* ZnN6 (No. 5), +3% uniaxial strain along [100]: r2SCAN+rVV10 average volume per atom 13.6 Å³/atom
* Zr3Pt (No. 223): PBEsol E_f -0.60 eV per atom
* RuCu8 (No. 139): GFN1-xTB (tight binding) lowest ω_opt(Γ) (< 0 if imaginary) 76.50 cm-1
* V2AgGa (No. 123): MS-PBEl average volume per atom 14.5 Å³/atom
* Rb2PdS2 (No. 71): r2SCAN average ε_∞ 5.097, directionally averaged long-wavelength refractive index 2.258
* Al4CS2O2 (No. 36): MACE-MPA-0+D3(BJ) (machine-learned potential) maximum phonon frequency at Γ (simulation cell) 812.1 cm-1
* Sr2LuWO6 (C2/m): HSE12 calculated bandgap energy 0.00 eV
* Ga4B2As5Sb (P3m1): optB88-vdW calculated bandgap energy 0.00 eV